Calculated properties

- Mg-Rh-Ga compound MgRhGa$_4$ (Pmma): r2SCAN volume-specific absorption cross-section σ$_{abs}$/V of a small sphere in H₂O (400–700 nm) 9.4 μm²/μm³, volume-specific absorption cross-section σ$_{abs}$/V of a small sphere in H₂O (700–1350 nm) 3.6 μm²/μm³
- La-Rh-Sn compound La$_2$Rh$_2$Sn$_3$ (C2/m): r2SCAN volume-specific absorption cross-section σ$_{abs}$/V of a small sphere in H₂O (400–700 nm) 16 μm²/μm³, volume-specific absorption cross-section σ$_{abs}$/V of a small sphere in H₂O (700–1350 nm) 6.2 μm²/μm³
- Al2 Fe1 Ir2 Mn1 Ti2 (P$\bar{4}$m2): r2SCAN volume-specific absorption cross-section σ$_{abs}$/V of a small sphere in H₂O (400–700 nm) 9.2 μm²/μm³, volume-specific absorption cross-section σ$_{abs}$/V of a small sphere in H₂O (700–1350 nm) 5.5 μm²/μm³
- Ca$_3$Pt$_2$As$_4$ (calcium platinum arsenide) (C2/m): r2SCAN volume-specific absorption cross-section σ$_{abs}$/V of a small sphere in H₂O (400–700 nm) 12 μm²/μm³, volume-specific absorption cross-section σ$_{abs}$/V of a small sphere in H₂O (700–1350 nm) 6.8 μm²/μm³
- Cu$_6$SnGe (copper tin germanide) (P$\bar{6}$m2): r2SCAN volume-specific absorption cross-section σ$_{abs}$/V of a small sphere in H₂O (400–700 nm) 17 μm²/μm³, volume-specific absorption cross-section σ$_{abs}$/V of a small sphere in H₂O (700–1350 nm) 5.1 μm²/μm³
- Ca-Au-Ga compound Ca$_2$Au$_3$Ga (Cm): r2SCAN volume-specific absorption cross-section σ$_{abs}$/V of a small sphere in H₂O (400–700 nm) 23 μm²/μm³, volume-specific absorption cross-section σ$_{abs}$/V of a small sphere in H₂O (700–1350 nm) 6.9 μm²/μm³
- Pd-Cu-Au compound Pd$_3$Cu$_2$Au$_4$ (C2/m): r2SCAN volume-specific absorption cross-section σ$_{abs}$/V of a small sphere in H₂O (400–700 nm) 21 μm²/μm³, volume-specific absorption cross-section σ$_{abs}$/V of a small sphere in H₂O (700–1350 nm) 5.3 μm²/μm³
- Ta-Pd-Cu compound TaPd$_6$Cu$_5$ (Cmmm): r2SCAN volume-specific absorption cross-section σ$_{abs}$/V of a small sphere in H₂O (400–700 nm) 12 μm²/μm³, volume-specific absorption cross-section σ$_{abs}$/V of a small sphere in H₂O (700–1350 nm) 3.5 μm²/μm³
- Pd-Pt-Cu compound PdPt$_{15}$Cu$_4$ (P4/mmm): r2SCAN volume-specific absorption cross-section σ$_{abs}$/V of a small sphere in H₂O (400–700 nm) 13 μm²/μm³, volume-specific absorption cross-section σ$_{abs}$/V of a small sphere in H₂O (700–1350 nm) 2.2 μm²/μm³
- tI32-BaGe$_3$: r2SCAN volume-specific absorption cross-section σ$_{abs}$/V of a small sphere in H₂O (400–700 nm) 14 μm²/μm³, volume-specific absorption cross-section σ$_{abs}$/V of a small sphere in H₂O (700–1350 nm) 3.6 μm²/μm³
- La-Rh-Bi compound LaRh$_2$Bi (R$\bar{3}$m): r2SCAN volume-specific absorption cross-section σ$_{abs}$/V of a small sphere in H₂O (400–700 nm) 16 μm²/μm³, volume-specific absorption cross-section σ$_{abs}$/V of a small sphere in H₂O (700–1350 nm) 7.2 μm²/μm³
- HfMn4Sn (F-43m): r2SCAN volume-specific absorption cross-section σ$_{abs}$/V of a small sphere in H₂O (400–700 nm) 13 μm²/μm³, volume-specific absorption cross-section σ$_{abs}$/V of a small sphere in H₂O (700–1350 nm) 4.1 μm²/μm³